compound  space group  method  result
LaMgIr4  F-43m  DFT-r2SCAN  reflectance (450 nm) 72 %; reflectance (550 nm) 63 %; reflectance (633 nm) 68 %; reflectance (650 nm) 67 %
La2Pt2In  P4/mbm  DFT-r2SCAN  states at Fermi level with spin-orbit coupling 0.64 per eV per atom
Co6Ge2C  P4/mmm  DFT-r2SCAN  field gradient Vzz (Ge) -0.75 ×10²¹ V/m²; field gradient's asymmetry (Ge) 0.00; quadrupole coupling size (Ge) 3.57 MHz; highest NQR line (Ge) 0.595 MHz; field gradient Vzz (C) 0.37 ×10²¹ V/m²; field gradient's asymmetry (C) 0.00
K2NiVSe4  Fddd  r²SCAN + SOC  orbital moments (spins along b, Ni) 0.040 μB; orbital moments (spins along b, V) 0.004 μB; orbital moments (spins along a, Ni) 0.038 μB; orbital moments (spins along a, V) -0.011 μB